r2SCAN+rVV10 predicts that CsEuZnTe3 (Cmcm) has a PDOS(E_F) of europium 5d orbitals per eV per atom of Eu of 0.061, a PDOS(E_F) of europium 4f orbitals per eV per atom of Eu of 1.62, a PDOS(E_F) of zinc 3d orbitals per eV per atom of Zn of 0.012, a PDOS(E_F) of tellurium 5s orbitals per eV per atom of Te of 0.002 and a PDOS(E_F) of tellurium 5p orbitals per eV per atom of Te of 0.45.
DFT (r2SCAN) predicts that Mg3RuAg2In3 (P-62m) has a PDOS(E_F) of ruthenium 4d orbitals per eV per atom of Ru of 1.04, a PDOS(E_F) of silver 4d orbitals per eV per atom of Ag of 0.031, a PDOS(E_F) of indium 5s orbitals per eV per atom of In of 0.096 and a PDOS(E_F) of indium 5p orbitals per eV per atom of In of 0.46.
r2SCAN+rVV10 gives Ba2InTeSe5 (Cmc21) a PDOS(E_F) of barium 5d orbitals per eV per atom of Ba of 0.021, a PDOS(E_F) of indium 5s orbitals per eV per atom of In of 0.002, a PDOS(E_F) of indium 5p orbitals per eV per atom of In of 0.005, a PDOS(E_F) of tellurium 5s orbitals per eV per atom of Te of 0.004, a PDOS(E_F) of tellurium 5p orbitals per eV per atom of Te of 0.26 and a PDOS(E_F) of selenium 4p orbitals per eV per atom of Se of 0.046.
DFT (r2SCAN) gives La2NiGa12 (P4/nbm) a PDOS(E_F) of lanthanum 5d orbitals per eV per atom of La of 0.30, a PDOS(E_F) of lanthanum 4f orbitals per eV per atom of La of 0.12, a PDOS(E_F) of nickel 3d orbitals per eV per atom of Ni of 0.31, a PDOS(E_F) of gallium 4s orbitals per eV per atom of Ga of 0.050 and a PDOS(E_F) of gallium 4p orbitals per eV per atom of Ga of 0.15.
DFT (r2SCAN) predicts that Sc4MgIr5 (P4/mmm) has a PDOS(E_F) of scandium 3d orbitals per eV per atom of Sc of 0.16 and a PDOS(E_F) of iridium 5d orbitals per eV per atom of Ir of 0.16.
r2SCAN+rVV10 predicts that La6Sb3As2P (C2/m) has a PDOS(E_F) of lanthanum 5d orbitals per eV per atom of La of 0.061, a PDOS(E_F) of lanthanum 4f orbitals per eV per atom of La of 0.014, a PDOS(E_F) of antimony 5s orbitals per eV per atom of Sb of 0.00, a PDOS(E_F) of antimony 5p orbitals per eV per atom of Sb of 0.074, a PDOS(E_F) of arsenic 4s orbitals per eV per atom of As of 0.00 and a PDOS(E_F) of arsenic 4p orbitals per eV per atom of As of 0.039.
DFT (r2SCAN) gives Sr2Ni4Ga3Sn (P-4m2) a PDOS(E_F) of strontium 4d orbitals per eV per atom of Sr of 0.37, a PDOS(E_F) of nickel 3d orbitals per eV per atom of Ni of 0.62, a PDOS(E_F) of gallium 4s orbitals per eV per atom of Ga of 0.063, a PDOS(E_F) of gallium 4p orbitals per eV per atom of Ga of 0.41, a PDOS(E_F) of tin 5s orbitals per eV per atom of Sn of 0.032 and a PDOS(E_F) of tin 5p orbitals per eV per atom of Sn of 0.50.
DFT (r2SCAN) gives Zr8FeGa2 (C2/m) a PDOS(E_F) of zirconium 4d orbitals per eV per atom of Zr of 0.86, a PDOS(E_F) of iron 3d orbitals per eV per atom of Fe of 0.48, a PDOS(E_F) of gallium 4s orbitals per eV per atom of Ga of 0.012 and a PDOS(E_F) of gallium 4p orbitals per eV per atom of Ga of 0.26.
DFT (r2SCAN) predicts that CrTiSe3 (P21/m) has a PDOS(E_F) of chromium 3d orbitals per eV per atom of Cr of 0.20, a PDOS(E_F) of titanium 3d orbitals per eV per atom of Ti of 0.55 and a PDOS(E_F) of selenium 4p orbitals per eV per atom of Se of 0.063.
DFT (r2SCAN) predicts that Y5Al3C4 (P4/mbm) has a PDOS(E_F) of yttrium 4d orbitals per eV per atom of Y of 0.55, a PDOS(E_F) of aluminum 3p orbitals per eV per atom of Al of 0.24 and a PDOS(E_F) of carbon 2p orbitals per eV per atom of C of 0.12.
DFT (r2SCAN) predicts that Sr3AtO6 (R-3) has a PDOS(E_F) of strontium 4d orbitals per eV per atom of Sr of 0.009, a PDOS(E_F) of astatine 6p orbitals per eV per atom of At of 0.00 and a PDOS(E_F) of oxygen 2p orbitals per eV per atom of O of 0.080.
DFT (r2SCAN) gives Ca2IrPd3Ga4 (P-4m2) a PDOS(E_F) of calcium 3d orbitals per eV per atom of Ca of 0.33, a PDOS(E_F) of iridium 5d orbitals per eV per atom of Ir of 0.32, a PDOS(E_F) of palladium 4d orbitals per eV per atom of Pd of 0.17, a PDOS(E_F) of gallium 4s orbitals per eV per atom of Ga of 0.060 and a PDOS(E_F) of gallium 4p orbitals per eV per atom of Ga of 0.45.
DFT (r2SCAN) gives Ag2Zn2Ga (C2/c) a PDOS(E_F) of silver 4d orbitals per eV per atom of Ag of 0.045, a PDOS(E_F) of zinc 3d orbitals per eV per atom of Zn of 0.006, a PDOS(E_F) of gallium 4s orbitals per eV per atom of Ga of 0.079 and a PDOS(E_F) of gallium 4p orbitals per eV per atom of Ga of 0.39.
DFT (r2SCAN) predicts that LaMg2Ni3 (P6/mmm) has a PDOS(E_F) of lanthanum 5d orbitals per eV per atom of La of 0.55, a PDOS(E_F) of lanthanum 4f orbitals per eV per atom of La of 0.042 and a PDOS(E_F) of nickel 3d orbitals per eV per atom of Ni of 0.26.
DFT (r2SCAN) predicts that Ti5Sn (P-62m) has a PDOS(E_F) of titanium 3d orbitals per eV per atom of Ti of 1.06, a PDOS(E_F) of tin 5s orbitals per eV per atom of Sn of 0.015 and a PDOS(E_F) of tin 5p orbitals per eV per atom of Sn of 0.21.
DFT (r2SCAN) gives Ca2Pd9Bi (P4/mmm) a PDOS(E_F) of calcium 3d orbitals per eV per atom of Ca of 0.23, a PDOS(E_F) of palladium 4d orbitals per eV per atom of Pd of 0.54, a PDOS(E_F) of bismuth 6s orbitals per eV per atom of Bi of 0.066 and a PDOS(E_F) of bismuth 6p orbitals per eV per atom of Bi of 0.47.
DFT (r2SCAN) gives Ca6MgAl (I4/mmm) a PDOS(E_F) of calcium 3d orbitals per eV per atom of Ca of 0.63 and a PDOS(E_F) of aluminum 3p orbitals per eV per atom of Al of 0.80.
DFT (r2SCAN) gives Fe3Ni12Ge (P4/mmm) a PDOS(E_F) of iron 3d orbitals per eV per atom of Fe of 0.20, a PDOS(E_F) of nickel 3d orbitals per eV per atom of Ni of 0.63, a PDOS(E_F) of germanium 4s orbitals per eV per atom of Ge of 0.036 and a PDOS(E_F) of germanium 4p orbitals per eV per atom of Ge of 0.22.
DFT (r2SCAN) gives Cu5Ag3 (P4/mmm) a PDOS(E_F) of copper 3d orbitals per eV per atom of Cu of 0.097 and a PDOS(E_F) of silver 4d orbitals per eV per atom of Ag of 0.042.
DFT (r2SCAN) predicts that Ce2FeIr3Si4 (P-4m2) has a PDOS(E_F) of cerium 5d orbitals per eV per atom of Ce of 0.29, a PDOS(E_F) of cerium 4f orbitals per eV per atom of Ce of 1.08, a PDOS(E_F) of iron 3d orbitals per eV per atom of Fe of 0.50, a PDOS(E_F) of iridium 5d orbitals per eV per atom of Ir of 0.15 and a PDOS(E_F) of silicon 3p orbitals per eV per atom of Si of 0.11.
DFT (r2SCAN) predicts that VCr2Si (Ama2) has a PDOS(E_F) of vanadium 3d orbitals per eV per atom of V of 0.54, a PDOS(E_F) of chromium 3d orbitals per eV per atom of Cr of 0.76 and a PDOS(E_F) of silicon 3p orbitals per eV per atom of Si of 0.085.
DFT (r2SCAN) gives Sc4InSiC2 (P-6m2) a PDOS(E_F) of scandium 3d orbitals per eV per atom of Sc of 0.32, a PDOS(E_F) of indium 5s orbitals per eV per atom of In of 0.066, a PDOS(E_F) of indium 5p orbitals per eV per atom of In of 0.80, a PDOS(E_F) of silicon 3p orbitals per eV per atom of Si of 0.34 and a PDOS(E_F) of carbon 2p orbitals per eV per atom of C of 0.027.
DFT (r2SCAN) predicts that Sc2AgAu3 (P4mm) has a PDOS(E_F) of scandium 3d orbitals per eV per atom of Sc of 0.48, a PDOS(E_F) of silver 4d orbitals per eV per atom of Ag of 0.016 and a PDOS(E_F) of gold 5d orbitals per eV per atom of Au of 0.029.
DFT (r2SCAN) predicts that NbMoPd4 (Pmmm) has a PDOS(E_F) of niobium 4d orbitals per eV per atom of Nb of 0.87, a PDOS(E_F) of molybdenum 4d orbitals per eV per atom of Mo of 1.20 and a PDOS(E_F) of palladium 4d orbitals per eV per atom of Pd of 0.29.
DFT (r2SCAN) predicts that Y2Ga3Al3 (Pmmm) has a PDOS(E_F) of yttrium 4d orbitals per eV per atom of Y of 0.45, a PDOS(E_F) of gallium 4s orbitals per eV per atom of Ga of 0.11, a PDOS(E_F) of gallium 4p orbitals per eV per atom of Ga of 0.22 and a PDOS(E_F) of aluminum 3p orbitals per eV per atom of Al of 0.23.
DFT (r2SCAN) predicts that Ag6Zn5Ga (Cmmm) has a PDOS(E_F) of silver 4d orbitals per eV per atom of Ag of 0.038, a PDOS(E_F) of zinc 3d orbitals per eV per atom of Zn of 0.004, a PDOS(E_F) of gallium 4s orbitals per eV per atom of Ga of 0.085 and a PDOS(E_F) of gallium 4p orbitals per eV per atom of Ga of 0.42.
DFT (r2SCAN) gives LiBaPu2N4 (Cmcm) a PDOS(E_F) of barium 5d orbitals per eV per atom of Ba of 0.044, a PDOS(E_F) of plutonium 6d orbitals per eV per atom of Pu of 0.052, a PDOS(E_F) of plutonium 5f orbitals per eV per atom of Pu of 0.50 and a PDOS(E_F) of nitrogen 2p orbitals per eV per atom of N of 0.068.
DFT (r2SCAN) predicts that V3CP (Cmcm) has a PDOS(E_F) of vanadium 3d orbitals per eV per atom of V of 1.05, a PDOS(E_F) of carbon 2p orbitals per eV per atom of C of 0.090 and a PDOS(E_F) of phosphorus 3p orbitals per eV per atom of P of 0.075.
DFT (r2SCAN) gives Y2Co3Al9 (C2/c) a PDOS(E_F) of yttrium 4d orbitals per eV per atom of Y of 0.61, a PDOS(E_F) of cobalt 3d orbitals per eV per atom of Co of 0.71 and a PDOS(E_F) of aluminum 3p orbitals per eV per atom of Al of 0.21.
r2SCAN+rVV10 gives NbWS4 (Pm) a PDOS(E_F) of niobium 4d orbitals per eV per atom of Nb of 0.89, a PDOS(E_F) of tungsten 5d orbitals per eV per atom of W of 0.71 and a PDOS(E_F) of sulfur 3p orbitals per eV per atom of S of 0.12.
DFT (r2SCAN) predicts that Zr2Ta4Zn3C3 (C2/c) has a PDOS(E_F) of zirconium 4d orbitals per eV per atom of Zr of 0.85, a PDOS(E_F) of tantalum 5d orbitals per eV per atom of Ta of 0.64, a PDOS(E_F) of zinc 3d orbitals per eV per atom of Zn of 0.019 and a PDOS(E_F) of carbon 2p orbitals per eV per atom of C of 0.083.
DFT (r2SCAN) gives Mg5Pt3 (C2/m) a PDOS(E_F) of platinum 5d orbitals per eV per atom of Pt of 0.14.